| Crystal | Theory | Remark | Result |
|---|---|---|---|
| SiH2Br2* dissociation to SiHBr2* + H* at the (110) surface of molybdenum | harmonic transition-state theory on r²SCAN+rVV10//rev-vdW-DF2 | the same calculation in rev-vdW-DF2 missed its lab check on barriers; it probably has a faster way to split; the saddle is mainly another motion than the bond's breaking; further bonds break past the saddle | log10(k_1/s⁻¹), forward step, T = 200 °C 11.3; log10(k_1/s⁻¹), forward step, T = 300 °C 11.6; log10(k_1/s⁻¹), forward step, T = 400 °C 11.8; 300 °C reverse rate constant per site at unit coverages, log10(k/s⁻¹) 10.9; log10 of the reaction probability per incident gas molecule at 300 °C 0.0 |
| the reaction CC(O)O* → CO2* + C* on Ru(10-15) | harmonic transition-state theory on RPBE//rev-vdW-DF2 | - | log10(k_1/s⁻¹), forward step, T = 200 °C 3.6; log10(k_1/s⁻¹), forward step, T = 300 °C 5.4; log10(k_1/s⁻¹), forward step, T = 400 °C 6.7; 300 °C reverse rate constant per site at unit coverages, log10(k/s⁻¹) 6.4 |